Simulation summary

Calculations on a single CO molecule on freestanding single-layer 1H-MoS$_2$ with a V_MoS6 vacancy complex (one Mo and all six neighbouring S removed) with r2SCAN+rVV10 (remark: r2SCAN+rVV10 missed its lab check on the few such cases measured; the empty opening is metastable; one such state, which may not be the lowest) yield an energy relative to the free gas when chemisorbed of -2.56 eV.